Simulation summary

InAl2P3 (space group I-4m2), +2% uniaxial strain along [001] by r²SCAN -> lattice parameter a 3.940 angstrom, c 17.19 angstrom, D_calc 3.258 g/cm^3, average nearest-neighbor distance 2.409 angstrom, minimum first-shell coordination distance d_min of P 2.381 angstrom, longest P bond length in the first coordination shell 2.535 angstrom
MnC2N2S2 (space group P-1) by rVV10 -> lattice parameter a 3.914 angstrom, b-axis length 5.674 angstrom, c 6.031 angstrom, D_calc 2.307 g/cm^3, average nearest-neighbor distance 1.432 angstrom